Simulation summary

We ran DFT-PBEsol on a (101) slab of tetragonal Al8Rh (space group I4/mmm) (10.7 Å film) and found that its vacuum work function is 4.21 eV.
When a (11-20) slab of trigonal CrMoN4V2 (space group P3m1) (6.8 Å film) is calculated with HISS (remark: doubtful: this k-mesh is coarse for a metal), the vacuum work function is 4.30 eV.